First-principles data

Q: What does PBEsol give for a (110) slab of RuNiGe2 (P4/mmm) (4.3 Å film)?
A: The work function φ is 4.87 eV.

Q: What does PBEsol give for a (010) film of Sc2Pt3Si2 (about 13 Å thick)?
A: The work function φ is 3.71 eV.

Q: What does LDA give for a (001) film of NiCu (about 8 Å thick ({311} on the underlying cubic axes), with Fe for the outermost Cu)?
A: The work function φ is 4.58 eV.

Task: estimate the PBEsol result for a (110) slab of Mn2IrAu (P4/mmm) (4.0 Å film) (remark: not the ground state).
Answer: work function φ 4.79 eV

Task: estimate the r²SCAN result for a (11-20) slab of Ag2CuIn (P3m1) (6.0 Å film).
Answer: work function φ 4.31 eV

Task: estimate the PBE result for a (010) slab of Fe2SbAsS2 (P-1) (10.8 Å film) (remark: doubtful).
Answer: work function φ 4.37 eV

Task: estimate the PBEsol result for a (010) slab of HfZrNbN3 (Imm2) (8.9 Å film).
Answer: work function φ 2.57 eV

Task: estimate the PBE result for a (001) slab of rock-salt lutetium monosulfide (Fm-3m) (8.0 Å film).
Answer: work function φ 2.31 eV

Q: What does vdW-DF give for the (11-20) surface of Ti2CN (R-3m) (9.1 Å film)?
A: The work function φ is 3.41 eV.

Q: What does r²SCAN give for a neutral vacancy on the Ga sublattice (next to 1 Al, 2 S and 1 Se) in a sheet of AlGa5Se3S3 (36-atom cell)?
A: The work function φ is 5.86 eV.

Q: What does r²SCAN give for a sheet of TaNb3S8?
A: The work function φ is 6.21 eV.

Q: What does PBE give for a (001) slab of LuNi4P2 (P42/mnm) (8.9 Å film)?
A: The work function φ is 4.20 eV.